Formula	Space group	System	Functional	Remark	Result
gaseous MnO2⁻	-	quintet, anion of: manganese dioxide	ωB97X-D3(BJ)	-	Mn–O distance (center to ligand) 1.656 angstrom; O–Mn–O angle 133 degrees
Ta(NH)I4* → TaNI4* + H* on the N-terminated ε-TaN(10-11) surface	-	-	harmonic transition-state theory on r2SCAN+rVV10//rev-vdW-DF2	the same calculation in rev-vdW-DF2 missed its lab check on barriers; only an estimate, as no saddle converged; further bonds break past the saddle	lg(k_fwd/s⁻¹) at 200 °C 6.0; lg(k_fwd/s⁻¹) at 300 °C 7.3; lg(k_fwd/s⁻¹) at 400 °C 8.2; base-10 logarithm of the per-site reverse rate constant in s⁻¹ at 300 °C and unit coverages -1.6
wurtzite GaN	P63mc	Fe on Ga's site next to S on N's site, charge +1, C3v symmetry, local vibrational mode: the highest of 2, mainly a stretch of Fe-S, in a phonon gap	RPBE at r2SCAN's lattice	its lab check passed, but had no case like this	ν_harm 392 1/cm
second intermediate in the aqueous cleavage of the Si-Si bond of Si(OH)3-SiH2OH (a cluster model of silicon) by HF2⁻	-	3 further explicit waters, etchant at 1 mol/L, associative path; at this point: with the bond broken and a new group on the center	B3LYP-D4/C-PCM	-	interatomic distance r(Si-Si) for the bond to the departing group 4.042 angstrom; internuclear separation R(Si–F) of the new bond 1.612 angstrom; angle of the new bond relative to the bond to the leaving group 155 degrees
monoclinic (P21/c) HfO2 with Ce on 12.5% of the cation sites	-	stress-free, one quasi-random Hf28Ce4O64 cell	DFT (LDA)	not checked against measurements	orientationally averaged ε∞ 5.29
indium gallium oxide (amorphous, 1 In per 1 Ga)	-	O atom (bonded to 1 In and 2 Ga; 3.66 Å from the defect) at interstitial H (charge -1; as a hydroxyl; nearest metals Ga at 2.4 Å, Ga at 2.5 Å, In at 2.7 Å, In at 2.7 Å and Ga at 2.7 Å)	DFT-r2SCAN	such values missed their lab check; a learned potential made the glass; metals trap two of the electrons, and in HSE06 such forms are almost never as stable as charge +1; includes a lasting rearrangement of the glass	C_Q (e²qQ/h) of ¹⁷O 4.13 MHz; quadrupolar asymmetry 0.15
bare W(110)	-	inhibitor layer of pyrrole (bound by pyrrole → C4H4N* + ½ H2), 1.48 nm² cell	optB88-vdW//r2SCAN+rVV10	r2SCAN+rVV10 missed its lab check on layers' densities and losses; the full layer is unfavourable at 200 °C and 100 Pa	ΔE per molecule added, θ = 4 → 4.7 nm⁻² -0.41 eV; ΔE per molecule added, θ = 4.7 → 5.4 nm⁻² 0.38 eV
bare monoclinic HfO2(-111) slab	-	one impact of a neutral 25 eV He atom, incident along the normal, aimed at a point 0.1 Å from the highest Hf atom, on a line that passes 1.69 Å from O at the top and 0.10 Å from Hf 0.9 Å below the top, slab at 0 K, depths below the host's highest atom, negative above it	r2SCAN molecular dynamics	one trajectory, not a mean	change in potential energy ΔU at t = 0.4 fs 0.00 eV; change in potential energy ΔU at t = 2.2 fs 0.03 eV; change in potential energy ΔU at t = 4.1 fs 0.21 eV; change in potential energy ΔU at t = 6 fs 1.60 eV; change in potential energy ΔU at t = 8.9 fs 24.47 eV; change in potential energy ΔU at t = 11.4 fs 2.21 eV